Simulation summary

vdW-DF-cx predicts that a sheet of TaSnTe4 (P2/m) (1 layer) has a vacuum work function of 5.1 eV.

DFT (r2SCAN) gives the (110) face of TiVGe4 (titanium vanadium germanide) (No. 22) (4.2 Å film) a vacuum work function of 4.5 eV.

DFT (r2SCAN) gives the CoNiGeSi(100) surface (No. 4) (4.6 Å film) a vacuum work function of 4.7 eV.

DFT (PBE) predicts that a sheet of ZrMo2S6 (Cm) (1 layer) has a vacuum work function of 6.0 eV.